Relaxed structures from a DFT study of W on Hf's site next to a vacancy of O in HfO2 (P21/c)

They can include metastable forms and reference structures, such as a clean host or a free molecule. Learned potentials proposed many of the starting structures, and made any amorphous part.

A periodic cell (Hf47O95W, charge -3, net moment 1 μB), relaxed in HSE06:
143
Lattice="-4.2489 10.3633 -5.2169 4.2489 10.3633 5.2169 11.0918 -5.1816 -5.2374" pbc="T T T"
W 7.892 5.596 -8.286
O 5.963 6.57 -7.948
O 6.712 3.834 -7.755
O 6.658 9.055 -7.747
O 8.485 0.874 -7.057
O 3.355 6.037 -7.016
O 8.483 11.245 -7.038
Hf 5.205 5.009 -6.765
Hf 5.099 10.124 -6.754
Hf 7.366 7.416 -6.43
Hf 7.318 2.374 -6.325
Hf 2.196 7.537 -6.306
O -1.186 8.619 -6.051
O 9.059 8.615 -6.064
O 8.975 -1.665 -6.04
O 9.063 3.417 -6.037
O 3.936 3.473 -6.022
O 3.885 8.649 -6.026
O 10.716 -3.805 -5.503
O 10.859 6.44 -5.359
O 5.728 11.657 -5.356
O 10.849 1.247 -5.347
O 5.743 1.251 -5.349
O 0.62 6.43 -5.333
O 5.695 6.461 -5.282
O 0.621 11.61 -5.339
O 10.848 11.589 -5.346
O 6.241 3.9 -5.1
O 1.105 9.109 -5.112
O 6.157 9.175 -5.097
O 8.103 6.836 -4.497
O 8.056 1.703 -4.437
O 2.921 6.912 -4.404
O -2.227 12.062 -4.405
O 2.936 12.078 -4.427
O 8.063 12.083 -4.441
Hf 9.807 -2.398 -4.171
Hf 4.673 7.993 -4.151
Hf 9.762 7.98 -4.175
Hf 9.81 13.231 -4.176
Hf 4.657 2.818 -4.148
Hf 9.775 2.809 -4.146
Hf -0.48 8.029 -4.12
Hf -0.543 13.128 -4.114
Hf 4.65 13.175 -4.143
Hf 6.887 0.208 -3.702
Hf 11.975 0.21 -3.711
Hf 1.751 5.408 -3.688
Hf 6.877 5.406 -3.74
Hf 11.984 5.39 -3.718
Hf 1.755 10.567 -3.691
Hf 6.876 10.594 -3.73
Hf 11.983 10.588 -3.719
Hf 6.905 15.764 -3.685
O 8.581 -0.886 -3.416
O 3.466 4.309 -3.405
O 8.578 4.291 -3.419
O -1.586 9.543 -3.446
O 3.48 9.497 -3.412
O 8.578 9.477 -3.435
O 3.462 14.669 -3.415
O 8.595 14.661 -3.403
O 10.406 6.516 -2.751
O 5.309 1.331 -2.733
O 10.421 1.341 -2.739
O 0.183 6.523 -2.719
O 5.304 6.513 -2.713
O 0.241 11.705 -2.725
O 5.318 11.699 -2.746
O 10.418 11.708 -2.742
O 5.298 16.872 -2.736
O 5.784 -1.346 -2.505
O 0.661 3.831 -2.5
O 5.777 3.848 -2.497
O 10.881 3.858 -2.493
O 0.702 9.032 -2.493
O 5.797 9.022 -2.504
O 10.891 9.034 -2.517
O 0.664 14.214 -2.48
O 5.775 14.208 -2.501
O 7.628 6.076 -1.852
O 2.508 0.857 -1.832
O 7.62 0.879 -1.817
O 2.488 6.049 -1.794
O 12.707 6.058 -1.842
O 2.531 11.246 -1.812
O 7.62 11.235 -1.821
O 2.488 16.401 -1.807
Hf -0.999 10.202 -1.587
Hf 4.218 -0.224 -1.53
Hf 4.2 4.947 -1.512
Hf -0.89 4.958 -1.525
Hf 9.329 4.97 -1.537
Hf 4.233 10.148 -1.542
Hf 9.335 10.149 -1.546
Hf -0.899 15.321 -1.516
Hf 4.208 15.337 -1.528
Hf 1.298 2.315 -1.06
Hf 6.426 2.371 -1.086
Hf 11.554 2.382 -1.093
Hf 6.433 7.547 -1.099
Hf 1.304 7.582 -1.078
Hf 11.556 7.555 -1.106
Hf 1.325 12.728 -1.09
Hf 6.477 12.761 -1.099
Hf 1.3 17.962 -1.078
O 3.031 3.436 -0.798
O 8.135 3.485 -0.803
O 13.198 3.523 -0.807
O 3.05 8.647 -0.809
O 8.151 8.644 -0.819
O 3.051 13.82 -0.807
O 4.869 6.43 -0.113
O 9.971 6.445 -0.137
O 4.898 11.625 -0.142
O 0.18 19.405 -0.016
O 0.253 3.943 0.097
O 5.331 3.913 0.121
O 10.451 3.94 0.115
O 5.359 9.104 0.087
O 10.452 9.11 0.099
O 0.259 14.277 0.125
O 5.361 14.29 0.112
O 0.272 9.068 0.174
O 2.072 6.906 0.806
O 7.181 6.886 0.787
O 12.271 6.913 0.773
O 2.084 12.069 0.792
O 7.198 12.086 0.786
O 2.059 17.281 0.806
Hf 3.781 7.995 1.079
Hf 8.904 7.979 1.068
Hf 3.798 13.167 1.077
Hf 5.986 5.386 1.531
Hf 6.016 10.574 1.496
O 2.621 4.342 1.793
O 2.612 9.488 1.812
O 7.737 9.49 1.782
O 2.614 14.672 1.792
O 4.463 11.677 2.441
O 4.434 6.531 2.497
O 4.946 9.037 2.667
Hf 3.375 10.16 3.712

A periodic cell (Hf47O95W, net moment 2 μB), relaxed in HSE06:
143
Lattice="-4.2489 10.3633 -5.2169 4.2489 10.3633 5.2169 11.0918 -5.1816 -5.2374" pbc="T T T"
W 7.639 5.457 -8.883
O 6.669 3.869 -7.745
O 6.609 8.96 -7.738
O 3.406 6.086 -7.061
O 8.458 6.077 -7.099
O 8.487 0.876 -7.043
O 8.475 11.224 -7.046
Hf 5.084 4.939 -6.767
Hf 5.073 10.145 -6.76
Hf 7.31 2.377 -6.321
Hf 2.185 7.554 -6.309
Hf 7.335 7.566 -6.347
O 9.041 -1.731 -6.036
O 3.909 3.461 -6.029
O 9.007 3.486 -6.015
O 9.038 8.649 -6.035
O -1.209 8.653 -6.018
O 3.89 8.664 -6.021
O 10.852 1.261 -5.354
O 10.845 6.439 -5.357
O 5.759 6.453 -5.443
O 10.853 11.63 -5.356
O 10.831 -3.932 -5.274
O 5.741 1.258 -5.346
O 0.623 6.44 -5.335
O 0.628 11.621 -5.339
O 5.736 11.624 -5.344
O 6.214 3.925 -5.121
O 1.098 9.108 -5.104
O 6.221 9.116 -5.123
O 8.067 6.882 -4.451
O 8.052 1.716 -4.438
O 2.951 6.884 -4.441
O -2.189 12.066 -4.42
O 2.94 12.078 -4.427
O 8.061 12.076 -4.438
Hf 9.792 -2.39 -4.157
Hf 4.656 7.996 -4.16
Hf 9.783 13.193 -4.156
Hf 4.651 2.803 -4.138
Hf 9.768 2.804 -4.147
Hf -0.501 8.02 -4.125
Hf 9.773 7.987 -4.147
Hf -0.484 13.152 -4.133
Hf 4.652 13.173 -4.14
Hf 6.878 0.213 -3.708
Hf 11.995 0.22 -3.721
Hf 1.753 5.403 -3.701
Hf 6.886 5.397 -3.725
Hf 11.988 5.392 -3.714
Hf 1.76 10.582 -3.703
Hf 6.879 10.584 -3.711
Hf 11.986 10.582 -3.712
Hf 6.873 15.764 -3.706
O 8.587 -0.875 -3.428
O 3.47 4.303 -3.417
O 8.585 4.299 -3.413
O -1.711 9.484 -3.379
O 3.47 9.478 -3.413
O 8.59 9.484 -3.422
O 3.471 14.67 -3.411
O 8.569 14.65 -3.414
O 5.318 6.51 -2.771
O 5.306 1.334 -2.732
O 10.424 1.317 -2.742
O 0.19 6.527 -2.726
O 10.426 6.514 -2.737
O 0.191 11.695 -2.727
O 5.307 11.698 -2.728
O 10.424 11.712 -2.739
O 5.311 16.877 -2.728
O 5.782 -1.334 -2.504
O 0.674 3.846 -2.494
O 5.786 3.848 -2.509
O 10.896 3.839 -2.511
O 0.649 9.041 -2.5
O 5.785 9.028 -2.51
O 10.904 9.031 -2.507
O 0.67 14.208 -2.498
O 5.784 14.215 -2.499
O 2.513 0.88 -1.826
O 7.618 0.881 -1.824
O 2.506 6.063 -1.82
O 7.623 6.06 -1.834
O 12.733 6.05 -1.822
O 2.506 11.239 -1.817
O 7.617 11.237 -1.821
O 2.5 16.426 -1.819
Hf 4.221 -0.214 -1.529
Hf -0.887 4.966 -1.525
Hf 4.217 4.962 -1.538
Hf 9.335 4.965 -1.535
Hf -0.913 10.147 -1.543
Hf 4.22 10.146 -1.531
Hf 9.334 10.15 -1.537
Hf -0.884 15.335 -1.525
Hf 4.211 15.332 -1.524
Hf 1.336 2.359 -1.066
Hf 6.437 2.381 -1.094
Hf 11.555 2.368 -1.096
Hf 1.321 7.562 -1.094
Hf 6.445 7.556 -1.106
Hf 11.564 7.555 -1.097
Hf 1.325 12.736 -1.088
Hf 6.434 12.736 -1.094
Hf 1.326 17.933 -1.087
O 3.036 3.462 -0.805
O 8.151 3.473 -0.804
O 13.268 3.462 -0.82
O 8.157 8.649 -0.81
O 3.035 8.653 -0.803
O 3.039 13.829 -0.796
O 4.876 6.442 -0.139
O 9.995 6.44 -0.124
O 4.869 11.619 -0.11
O 0.247 3.929 0.116
O 5.344 3.924 0.105
O 10.467 3.925 0.101
O 0.238 9.105 0.112
O 5.354 9.106 0.103
O 10.469 9.104 0.101
O 0.245 14.293 0.118
O 5.351 14.286 0.111
O 0.242 19.498 0.109
O 2.071 6.893 0.792
O 7.188 6.892 0.782
O 12.318 6.889 0.789
O 2.069 12.077 0.801
O 7.185 12.078 0.787
O 2.068 17.256 0.792
Hf 3.789 7.991 1.076
Hf 8.899 7.988 1.075
Hf 3.786 13.17 1.091
Hf 6.005 5.394 1.511
Hf 6.007 10.579 1.521
O 2.606 4.306 1.811
O 2.609 9.482 1.815
O 7.719 9.485 1.801
O 2.609 14.672 1.811
O 4.439 6.516 2.482
O 4.433 11.695 2.523
O 4.921 9.03 2.713
Hf 3.358 10.142 3.705

A periodic cell (Hf47O95W, charge +2, net moment 2 μB), relaxed in HSE06:
143
Lattice="-4.2489 10.3633 -5.2169 4.2489 10.3633 5.2169 11.0918 -5.1816 -5.2374" pbc="T T T"
W 7.741 5.365 -9.018
O 6.5 6.489 -7.892
O 6.684 3.879 -7.757
O 6.597 9.055 -7.732
O 8.501 0.91 -7.062
O 3.422 6.1 -7.055
O 8.469 11.208 -7.025
Hf 5.039 10.193 -6.769
Hf 5.086 4.947 -6.748
Hf 7.312 2.389 -6.328
Hf 2.194 7.568 -6.318
Hf 7.198 7.707 -6.238
O 9.032 8.542 -6.124
O 9.03 -1.708 -6.014
O 3.904 3.476 -6.03
O 8.977 3.594 -6.006
O -1.217 8.666 -5.99
O 3.907 8.671 -6.011
O 5.744 1.26 -5.358
O 10.851 6.4 -5.377
O 10.862 11.621 -5.357
O 10.837 -3.943 -5.304
O 10.851 1.257 -5.35
O 0.616 6.454 -5.335
O 5.711 6.461 -5.344
O 0.62 11.63 -5.332
O 5.747 11.617 -5.336
O 6.211 3.927 -5.128
O 1.099 9.113 -5.104
O 6.228 9.1 -5.113
O 8.128 6.74 -4.633
O 8.064 1.717 -4.466
O 2.923 6.894 -4.421
O 2.946 12.074 -4.437
O 8.062 12.089 -4.423
O -2.227 12.007 -4.334
Hf 9.767 -2.355 -4.159
Hf 9.773 7.953 -4.173
Hf 4.644 2.799 -4.143
Hf 9.758 2.814 -4.141
Hf -0.473 7.973 -4.149
Hf 4.612 7.978 -4.118
Hf -0.457 13.167 -4.123
Hf 4.659 13.181 -4.139
Hf 9.779 13.177 -4.141
Hf 6.859 0.226 -3.728
Hf 11.981 0.22 -3.71
Hf 1.755 5.383 -3.703
Hf 6.871 5.383 -3.714
Hf 11.998 5.392 -3.707
Hf 1.772 10.593 -3.721
Hf 6.878 10.601 -3.687
Hf 11.981 10.575 -3.715
Hf 6.884 15.767 -3.706
O 8.564 9.428 -3.452
O 8.571 -0.865 -3.432
O 3.467 4.289 -3.405
O 8.566 4.27 -3.384
O 3.458 9.489 -3.407
O 3.472 14.658 -3.4
O 8.612 14.688 -3.415
O -1.711 9.513 -3.326
O 10.427 6.519 -2.756
O 5.295 1.337 -2.736
O 10.42 1.354 -2.733
O 0.2 6.506 -2.727
O 5.305 6.504 -2.732
O 0.147 11.666 -2.721
O 5.303 11.703 -2.72
O 10.424 11.706 -2.741
O 5.325 16.88 -2.727
O 5.788 -1.324 -2.506
O 0.667 3.836 -2.494
O 5.788 3.852 -2.507
O 10.907 3.858 -2.514
O 0.666 9.001 -2.498
O 5.772 9.032 -2.509
O 10.9 9.031 -2.518
O 0.668 14.189 -2.511
O 5.799 14.22 -2.504
O 7.658 6.121 -1.892
O 2.491 0.875 -1.793
O 7.611 0.912 -1.849
O 2.506 6.023 -1.808
O 12.738 6.059 -1.832
O 2.479 11.228 -1.817
O 7.631 11.244 -1.837
O 2.519 16.43 -1.832
Hf 4.219 -0.21 -1.529
Hf 4.217 4.948 -1.524
Hf -0.896 4.977 -1.53
Hf 9.335 4.97 -1.538
Hf -0.753 10.066 -1.509
Hf 4.214 10.148 -1.521
Hf 9.338 10.138 -1.545
Hf -0.893 15.327 -1.539
Hf 4.226 15.33 -1.532
Hf 1.305 2.379 -1.096
Hf 6.435 2.393 -1.095
Hf 11.563 2.381 -1.093
Hf 1.358 7.512 -1.077
Hf 6.442 7.561 -1.101
Hf 11.558 7.562 -1.102
Hf 1.334 12.741 -1.089
Hf 6.434 12.736 -1.093
Hf 1.341 17.902 -1.098
O 3.025 3.429 -0.777
O 8.139 3.501 -0.786
O 13.309 3.455 -0.812
O 3.046 8.633 -0.804
O 8.147 8.669 -0.799
O 3.032 13.837 -0.797
O 4.881 6.433 -0.124
O 10.01 6.444 -0.128
O 4.864 11.621 -0.112
O 0.247 3.916 0.12
O 5.339 3.917 0.111
O 10.48 3.923 0.099
O 0.263 9.081 0.099
O 5.353 9.107 0.112
O 10.468 9.106 0.092
O 0.202 14.275 0.106
O 5.349 14.289 0.105
O 0.32 19.477 0.147
O 2.078 6.885 0.806
O 7.205 6.874 0.765
O 12.335 6.893 0.786
O 2.056 12.088 0.798
O 7.186 12.067 0.783
O 2.082 17.248 0.789
Hf 3.799 7.98 1.084
Hf 8.901 7.991 1.073
Hf 3.779 13.168 1.082
Hf 6.019 5.395 1.508
Hf 6.008 10.574 1.525
O 2.597 4.294 1.801
O 2.615 9.486 1.807
O 7.71 9.473 1.821
O 2.599 14.665 1.817
O 4.44 6.49 2.489
O 4.432 11.695 2.509
O 4.914 9.015 2.728
Hf 3.351 10.149 3.683

A periodic cell (Hf47O95W, charge +3, net moment 1 μB), relaxed in HSE06:
143
Lattice="-4.2489 10.3633 -5.2169 4.2489 10.3633 5.2169 11.0918 -5.1816 -5.2374" pbc="T T T"
W 7.505 5.524 -8.984
O 6.174 6.517 -8.009
O 6.733 3.961 -7.778
O 6.626 9.017 -7.733
O 8.451 5.962 -7.241
O 3.396 6.065 -7.055
O 8.492 11.235 -7.051
O 8.486 0.875 -7.032
Hf 5.084 10.17 -6.751
Hf 5.052 4.94 -6.722
Hf 7.323 2.397 -6.317
Hf 2.236 7.576 -6.345
Hf 7.312 7.583 -6.3
O 9.014 -1.706 -6.054
O 9.03 3.503 -6.094
O 3.887 3.471 -6.008
O 9.031 8.622 -6.044
O 3.928 8.652 -6.034
O -1.27 8.784 -5.842
O 10.844 1.258 -5.358
O 5.751 6.437 -5.368
O 10.829 -3.903 -5.333
O 5.74 1.261 -5.338
O 0.631 6.441 -5.349
O 10.855 6.457 -5.32
O 0.605 11.617 -5.314
O 5.747 11.619 -5.342
O 10.896 11.67 -5.344
O 6.21 3.912 -5.128
O 1.143 9.085 -5.135
O 6.241 9.084 -5.12
O 8.052 1.741 -4.452
O 8.099 6.835 -4.508
O 2.942 6.871 -4.446
O -2.229 11.827 -4.377
O 2.925 12.07 -4.417
O 8.06 12.075 -4.438
Hf 9.701 -2.295 -4.178
Hf 9.77 2.804 -4.152
Hf -0.343 7.829 -4.23
Hf 4.654 2.778 -4.138
Hf 4.645 7.979 -4.135
Hf 9.763 8.012 -4.133
Hf -0.439 13.171 -4.105
Hf 4.652 13.17 -4.144
Hf 9.744 13.163 -4.136
Hf 6.854 0.235 -3.715
Hf 11.983 0.202 -3.709
Hf 1.811 5.355 -3.691
Hf 6.873 5.387 -3.709
Hf 11.99 5.406 -3.695
Hf 1.745 10.584 -3.713
Hf 6.861 10.578 -3.702
Hf 11.989 10.597 -3.692
Hf 6.874 15.76 -3.719
O 8.576 -0.828 -3.432
O 3.47 4.253 -3.371
O 8.596 4.302 -3.431
O 3.416 9.448 -3.401
O 8.57 9.476 -3.413
O 3.464 14.666 -3.4
O 8.603 14.668 -3.406
O 5.294 1.328 -2.719
O 10.429 1.341 -2.741
O 0.248 6.482 -2.726
O 5.299 6.498 -2.738
O 10.423 6.538 -2.732
O 0.135 11.693 -2.704
O 5.281 11.686 -2.73
O 10.425 11.753 -2.719
O 5.324 16.875 -2.731
O 0.321 9.063 -2.62
O 5.784 -1.325 -2.517
O 0.676 3.82 -2.507
O 5.793 3.843 -2.496
O 10.91 3.855 -2.516
O 5.758 9.029 -2.509
O 10.899 9.066 -2.513
O 0.672 14.209 -2.501
O 5.791 14.203 -2.519
O 7.633 6.085 -1.855
O 2.512 0.908 -1.832
O 7.617 0.89 -1.826
O 2.514 6.037 -1.8
O 12.729 6.063 -1.824
O 2.441 11.202 -1.809
O 7.618 11.255 -1.842
O 2.533 16.481 -1.791
Hf 4.236 15.311 -1.556
Hf 4.22 -0.204 -1.526
Hf 4.222 4.946 -1.507
Hf -0.893 4.974 -1.537
Hf 9.33 4.968 -1.542
Hf 4.194 10.141 -1.527
Hf 9.32 10.158 -1.526
Hf -0.887 15.341 -1.522
Hf -0.884 10.242 -1.409
Hf 1.314 2.379 -1.13
Hf 6.446 2.376 -1.09
Hf 11.563 2.38 -1.105
Hf 1.316 7.533 -1.078
Hf 6.438 7.556 -1.099
Hf 11.526 7.57 -1.106
Hf 6.424 12.721 -1.097
Hf 1.342 12.761 -1.078
Hf 1.352 17.936 -1.072
O 13.326 3.447 -0.813
O 8.145 3.48 -0.796
O 2.996 8.646 -0.806
O 8.132 8.68 -0.786
O 3.046 13.828 -0.817
O 3.008 3.429 -0.736
O 4.874 6.433 -0.119
O 9.984 6.437 -0.128
O 4.856 11.62 -0.118
O 0.242 3.912 0.108
O 5.33 3.916 0.131
O 10.479 3.919 0.092
O 0.249 9.124 0.099
O 5.32 9.098 0.115
O 10.461 9.108 0.096
O 0.228 14.315 0.117
O 5.355 14.295 0.095
O 0.273 19.616 0.231
O 2.065 6.874 0.774
O 7.193 6.879 0.773
O 12.295 6.909 0.776
O 7.193 12.039 0.772
O 2.063 12.103 0.807
O 2.063 17.376 0.886
Hf 3.78 7.972 1.08
Hf 8.897 7.985 1.075
Hf 3.788 13.171 1.072
Hf 6.011 5.41 1.517
Hf 6.006 10.568 1.521
O 2.574 4.238 1.836
O 2.608 9.487 1.807
O 2.631 14.718 1.777
O 7.678 9.426 1.87
O 4.442 6.501 2.492
O 4.432 11.688 2.498
O 4.907 9.017 2.764
Hf 3.327 10.156 3.659

A periodic cell (Hf47O95W, charge +2, net moment 2 μB), relaxed in HSE06:
143
Lattice="-4.2489 10.3633 -5.2169 4.2489 10.3633 5.2169 11.0918 -5.1816 -5.2374" pbc="T T T"
W 7.588 5.49 -8.959
O 6.176 6.507 -7.947
O 6.67 3.903 -7.754
O 6.641 9.022 -7.733
O 8.457 5.964 -7.188
O 8.479 0.865 -7.029
O 3.381 6.059 -7.049
O 8.487 11.235 -7.049
Hf 5.088 10.163 -6.758
Hf 5.069 4.95 -6.738
Hf 7.312 2.392 -6.328
Hf 2.234 7.572 -6.343
Hf 7.302 7.569 -6.31
O 9.032 3.49 -6.102
O 9.033 8.615 -6.054
O 9.025 -1.723 -6.047
O 3.891 3.468 -6.013
O 3.928 8.648 -6.036
O -1.267 8.783 -5.847
O 10.844 1.261 -5.361
O 10.843 -3.915 -5.343
O 5.741 1.258 -5.344
O 0.626 6.443 -5.346
O 5.741 6.438 -5.345
O 10.856 6.454 -5.322
O 0.614 11.616 -5.325
O 5.744 11.62 -5.345
O 10.891 11.656 -5.345
O 6.215 3.916 -5.123
O 1.141 9.088 -5.135
O 6.236 9.089 -5.123
O 8.089 6.845 -4.495
O 8.052 1.74 -4.448
O 2.935 6.882 -4.44
O -2.205 11.949 -4.429
O 2.927 12.072 -4.421
O 8.062 12.078 -4.437
Hf 9.742 -2.344 -4.162
Hf 9.767 2.804 -4.156
Hf -0.349 7.833 -4.227
Hf 4.656 2.784 -4.145
Hf 4.647 7.981 -4.136
Hf 9.76 8.005 -4.137
Hf -0.473 13.166 -4.124
Hf 4.651 13.171 -4.147
Hf 9.761 13.189 -4.136
Hf 6.871 0.226 -3.717
Hf 11.98 0.206 -3.713
Hf 1.807 5.355 -3.688
Hf 6.871 5.39 -3.709
Hf 11.998 5.404 -3.69
Hf 1.742 10.589 -3.717
Hf 6.867 10.584 -3.709
Hf 11.985 10.592 -3.695
Hf 6.872 15.76 -3.715
O 8.59 -0.85 -3.436
O 3.479 4.269 -3.385
O 8.597 4.306 -3.437
O 3.418 9.457 -3.405
O 8.572 9.475 -3.419
O 3.458 14.667 -3.402
O 8.578 14.664 -3.409
O 5.303 1.327 -2.728
O 10.425 1.341 -2.745
O 0.242 6.483 -2.725
O 5.301 6.506 -2.732
O 10.424 6.533 -2.733
O 0.135 11.689 -2.711
O 5.284 11.689 -2.736
O 10.421 11.728 -2.73
O 5.313 16.877 -2.729
O 0.341 9.056 -2.617
O 5.787 -1.328 -2.519
O 0.674 3.829 -2.507
O 5.795 3.844 -2.5
O 10.907 3.852 -2.518
O 5.759 9.03 -2.511
O 10.9 9.055 -2.514
O 0.668 14.21 -2.498
O 5.782 14.204 -2.519
O 2.521 0.903 -1.845
O 7.62 0.883 -1.827
O 2.515 6.045 -1.802
O 7.631 6.08 -1.849
O 12.73 6.057 -1.82
O 2.444 11.209 -1.814
O 7.616 11.248 -1.84
O 2.525 16.48 -1.787
Hf 4.224 15.315 -1.556
Hf 4.224 -0.204 -1.533
Hf -0.896 4.962 -1.53
Hf 4.228 4.953 -1.511
Hf 9.332 4.969 -1.544
Hf 4.197 10.145 -1.533
Hf 9.325 10.156 -1.533
Hf -0.891 15.339 -1.522
Hf -0.882 10.235 -1.413
Hf 1.324 2.369 -1.114
Hf 6.444 2.377 -1.094
Hf 11.564 2.381 -1.1
Hf 1.314 7.536 -1.083
Hf 6.437 7.557 -1.098
Hf 11.539 7.566 -1.101
Hf 6.432 12.727 -1.1
Hf 1.336 12.762 -1.081
Hf 1.332 17.952 -1.064
O 3.023 3.449 -0.77
O 8.146 3.477 -0.803
O 13.303 3.457 -0.813
O 2.996 8.653 -0.811
O 8.135 8.674 -0.792
O 3.043 13.827 -0.815
O 4.871 6.437 -0.116
O 9.985 6.438 -0.129
O 4.859 11.622 -0.124
O 0.241 3.921 0.109
O 5.336 3.919 0.124
O 10.47 3.922 0.092
O 0.248 9.124 0.1
O 5.322 9.101 0.106
O 10.462 9.107 0.095
O 0.228 14.307 0.118
O 5.354 14.296 0.095
O 0.269 19.566 0.171
O 2.059 6.886 0.773
O 7.19 6.88 0.775
O 12.297 6.906 0.784
O 7.193 12.046 0.77
O 2.065 12.1 0.806
O 2.064 17.368 0.887
Hf 3.778 7.98 1.08
Hf 8.898 7.983 1.072
Hf 3.79 13.171 1.077
Hf 6.001 5.409 1.521
Hf 6.006 10.572 1.516
O 2.588 4.274 1.821
O 2.61 9.487 1.81
O 2.626 14.708 1.782
O 7.684 9.429 1.859
O 4.436 6.51 2.495
O 4.437 11.688 2.492
O 4.915 9.022 2.744
Hf 3.345 10.154 3.685

A periodic cell (Hf47O95W, charge +1, net moment 1 μB), relaxed in HSE06:
143
Lattice="-4.2489 10.3633 -5.2169 4.2489 10.3633 5.2169 11.0918 -5.1816 -5.2374" pbc="T T T"
W 7.781 5.427 -8.92
O 6.341 6.51 -7.949
O 6.676 3.874 -7.735
O 6.632 9.036 -7.739
O 8.494 0.893 -7.055
O 3.404 6.082 -7.053
O 8.48 11.221 -7.036
Hf 5.086 4.945 -6.752
Hf 5.075 10.163 -6.766
Hf 7.304 2.378 -6.322
Hf 2.197 7.561 -6.317
Hf 7.27 7.595 -6.316
O 9.038 8.575 -6.102
O 9.029 -1.713 -6.03
O 3.903 3.469 -6.026
O 8.983 3.537 -6.019
O -1.202 8.651 -6.008
O 3.911 8.661 -6.021
O 10.849 1.261 -5.355
O 5.737 6.439 -5.362
O 10.839 6.423 -5.384
O 10.862 11.62 -5.351
O 10.853 -3.923 -5.311
O 5.738 1.253 -5.35
O 0.623 6.449 -5.335
O 0.618 11.625 -5.333
O 5.752 11.609 -5.341
O 6.208 3.916 -5.116
O 1.106 9.109 -5.108
O 6.251 9.076 -5.136
O 8.111 6.785 -4.568
O 8.06 1.712 -4.453
O 2.941 6.887 -4.432
O 2.942 12.072 -4.433
O 8.07 12.083 -4.43
O -2.229 12.041 -4.339
Hf 9.773 -2.367 -4.162
Hf 9.775 7.962 -4.173
Hf 4.646 2.797 -4.138
Hf 9.766 2.811 -4.147
Hf -0.467 7.977 -4.147
Hf 4.644 7.982 -4.141
Hf -0.448 13.178 -4.119
Hf 4.657 13.173 -4.139
Hf 9.796 13.192 -4.138
Hf 6.872 0.218 -3.718
Hf 11.986 0.222 -3.716
Hf 1.76 5.393 -3.701
Hf 6.874 5.382 -3.715
Hf 11.994 5.385 -3.717
Hf 1.765 10.583 -3.711
Hf 6.887 10.585 -3.709
Hf 11.984 10.575 -3.715
Hf 6.881 15.764 -3.707
O 8.585 -0.871 -3.428
O 3.466 4.291 -3.403
O 8.574 4.277 -3.396
O 8.579 9.446 -3.444
O -1.713 9.498 -3.387
O 3.463 9.476 -3.412
O 3.473 14.662 -3.407
O 8.598 14.676 -3.415
O 10.429 6.513 -2.755
O 5.305 1.332 -2.732
O 10.426 1.344 -2.737
O 0.199 6.513 -2.729
O 5.31 6.504 -2.742
O 0.169 11.686 -2.734
O 5.308 11.695 -2.731
O 10.425 11.706 -2.738
O 5.319 16.878 -2.73
O 5.789 -1.331 -2.507
O 0.67 3.839 -2.498
O 5.784 3.848 -2.501
O 10.908 3.851 -2.51
O 0.621 9.029 -2.505
O 5.781 9.027 -2.516
O 10.903 9.028 -2.518
O 0.672 14.201 -2.506
O 5.792 14.213 -2.504
O 7.646 6.095 -1.868
O 2.498 0.877 -1.796
O 7.622 0.891 -1.835
O 2.502 6.046 -1.809
O 12.74 6.054 -1.828
O 2.494 11.232 -1.823
O 7.627 11.237 -1.837
O 2.512 16.428 -1.824
Hf -0.89 10.132 -1.551
Hf 4.221 -0.214 -1.531
Hf -0.895 4.973 -1.53
Hf 4.211 4.955 -1.525
Hf 9.337 4.964 -1.539
Hf 4.219 10.145 -1.532
Hf 9.337 10.139 -1.545
Hf -0.891 15.33 -1.531
Hf 4.22 15.329 -1.531
Hf 1.306 2.379 -1.098
Hf 6.441 2.379 -1.096
Hf 11.571 2.377 -1.091
Hf 1.328 7.552 -1.085
Hf 6.442 7.556 -1.103
Hf 11.561 7.555 -1.107
Hf 1.327 12.732 -1.093
Hf 6.437 12.731 -1.097
Hf 1.334 17.92 -1.083
O 3.028 3.437 -0.779
O 8.147 3.484 -0.795
O 13.307 3.463 -0.808
O 3.036 8.648 -0.804
O 8.151 8.659 -0.805
O 3.035 13.83 -0.802
O 4.879 6.436 -0.127
O 10.001 6.439 -0.13
O 4.868 11.618 -0.118
O 0.248 3.926 0.111
O 5.344 3.921 0.113
O 10.476 3.92 0.1
O 0.237 9.101 0.102
O 5.352 9.105 0.109
O 10.47 9.103 0.094
O 0.222 14.28 0.108
O 5.349 14.289 0.106
O 0.314 19.474 0.172
O 2.069 6.901 0.799
O 7.2 6.883 0.772
O 12.32 6.895 0.783
O 2.059 12.08 0.792
O 7.184 12.068 0.785
O 2.087 17.243 0.792
Hf 3.789 7.988 1.084
Hf 8.904 7.99 1.072
Hf 3.78 13.168 1.077
Hf 6.016 5.402 1.514
Hf 6.007 10.574 1.524
O 2.609 4.308 1.797
O 2.617 9.489 1.815
O 7.716 9.48 1.812
O 2.606 14.665 1.811
O 4.441 6.507 2.49
O 4.436 11.698 2.504
O 4.918 9.027 2.733
Hf 3.364 10.155 3.708
